Computed values

With DD-PBE0 on HSE06 geometries, we obtain for a defect pair of a B-on-Al substitution and a B-on-Al substitution in wurtzite aluminum nitride (P6_3mc) (defect charge -1, electron spin 1/2, point symmetry ~C1) (remark: this charge is never the stable one) a total aluminum spin population of 0.28 electrons, a total boron spin population of 0.47 electrons and a total nitrogen spin population of 0.25 electrons.
With HSE06, we obtain for a defect pair of a Ga-on-Al substitution and the Cu interstitial in sapphire (alumina) (defect charge 0, electron spin 1/2, point symmetry ~C3) (remark: this charge is never the stable one) a total aluminum spin population of 0.01 electrons, a total copper spin population of 0.17 electrons, a total gallium spin population of 0.34 electrons and a total oxygen spin population of 0.48 electrons.